First-principles data

crystal  system  theory  remark  result
NH<sub>2</sub>-containing Ge_3≡Ge dangling-bond site near the GeO<sub>2</sub>/Ge(001) interface  0.8 Å into the Ge from interface 1  HSE06  one site in one model; the site was built around H, so may be tight; a lower structure may be missing; not checked against measurements  BE relative to a free NH<sub>2</sub> radical (positive = bound), charge state 0 initial and final 2.65 eV; E<sub>bind</sub> (> 0 for bound) with respect to free NH<sub>2</sub>•, E<sub>F</sub> at VBM(Ge) 2.65 eV; energy to remove the bound NH<sub>2</sub> as a free radical, with E<sub>F</sub> at mid-gap of Ge 2.38 eV; energy released on binding a free NH<sub>2</sub> radical, Fermi level at the conduction band minimum of Ge 2.04 eV
As dangling bond (backed by one Al, one Ga and one In) with added NH2 near the interface of Al2O3 on As-terminated In0.5Ga0.5As(001)  0.8 Å into the In0.5Ga0.5As from interface 2, the lower As-terminated (001) face of In0.5Ga0.5As against Al2O3  r²SCAN  one site in one model; the carrier is trapped on other atoms nearby; the site was built around H, so may be tight; a lower structure may be missing; the passivant also bonds to other atoms; not checked against measurements  BE relative to a free NH<sub>2</sub> radical (positive = bound), charge state 0 initial and final 2.99 eV